Computed values

| Crystal | System | Functional | Al-C distance at the transition state (a bond that the reaction breaks) [Å] | Lower bound on the transition state's imaginary frequency [cm-1] |
|---|---|---|---|---|
| clean Ta(110) | reaction AlMe2* → AlMe* + Me* (further dissociation; following AlMe3 → AlMe2* + Me*; the grafted Al is bonded to four Ta of the surface), 1.23 nm² cell | r2SCAN+rVV10 | 2.58 | 147 |